Calculated properties

Calculations on scheelite LuNbO4 [I41/a] with LDA yield a conduction-band effective mass of 2.02 m0.
With r²SCAN, we obtain for BIn3P3Sb [Amm2, no. 38] a conduction-band effective mass of 0.08 m0.
Calculations on In6Te3Se2S [P1] with optB86b-vdW yield a conduction-band effective mass of 0.18 m0.
With r²SCAN, we obtain for Al3O7P [R3m, no. 160] a conduction-band effective mass of 0.43 m0.
With GGA-PBEsol, we obtain for Ag2PbCl4 [C2/m] a conduction-band effective mass of 0.65 m0.
With GGA-PBEsol, we obtain for Cd3S2Se4Zn3 [P3m1, no. 156] a conduction-band effective mass of 0.09 m0.
With LDA, we obtain for CsI2Rb [P4/mmm, no. 123] a conduction-band effective mass of 0.25 m0.
With HSE, we obtain for Ba3Se9SrTa2 [P-3m1, no. 164] a conduction-band effective mass of 0.29 m0.
With r²SCAN+rVV10, we obtain for YGaI4 [C2/m] (remark: doubtful) a conduction-band effective mass of 0.88 m0.
With GGA-PBEsol, we obtain for F3S2SeY3 [R32, no. 155] a conduction-band effective mass of 0.31 m0.
Calculations on CuLi5O2Te [P4/mmm, no. 123] with r²SCAN yield a conduction-band effective mass of 0.68 m0.
With TPSS, we obtain for Mg4OSb2 [I4/mmm, no. 139] (remark: doubtful: the gap is so narrow that the bands may be inverted) a conduction-band effective mass of 0.24 m0.
Calculations on Cu3RbSSe [P3m1, no. 156] with r²SCAN+SOC yield a conduction-band effective mass of 0.45 m0.
Calculations on Cd3Mg2S3Se2 [R3m, no. 160] with BLYP yield a conduction-band effective mass of 0.14 m0.
Calculations on Mg4S4TeZn [I-4, no. 82] with OFR2 yield a conduction-band effective mass of 0.23 m0.
With WC, we obtain for Mg2SeTe [P4/mmm, no. 123] a conduction-band effective mass of 0.24 m0.